DFT results

| Crystal | System | Theory | Remark | Result |
|---|---|---|---|---|
| hydroxylated α-quartz SiO2(0001) with 9.7 geminal silanols per nm² | etch step (*O)2Si(OH)2 + HF(g) + HF(g) → (*O)SiF(OH)2 + *OH + HF(g) (HF breaking the Si-O back bond, with a second HF as the proton's relay), 1.44 nm² cell | ωB97M-V//r²SCAN+rVV10 | not checked against measurements; a better way to the gas may need less | desorption energy of the volatile product 0.43 eV |
| a Si dangling bond (backed by three N) near the interface of SiO2 on Si3N4 | 6.8 Å into the amorphous Si3N4 from interface 1 | HSE06 | one site in one model | net spin polarization N↑ − N↓ in charge state -1 0.00 μ_B; d(Si–N), shortest bond of the Si atom, q = -1 1.832 Å; intrinsic atomic orbital (IAO) partial charge of Si in charge state -1 0.62 e |